{"formula": "intermetallic HfPd", "sg": "#63", "xc": "r2SCAN", "resistivity ρ at 300 K [micro-ohm cm]": 37}